[r2SCAN] ScPtGa (Pnma), (210) surface (remark: on (210), nearest to Pt and Sc): energy of CH4's fragments side by side in r2SCAN = 0.01 eV
[r2SCAN] LiY2Ru (#127), (101) surface (remark: on (101), C next to Y, H to Ru and Y): energy of CH4's fragments side by side in r2SCAN = -0.97 eV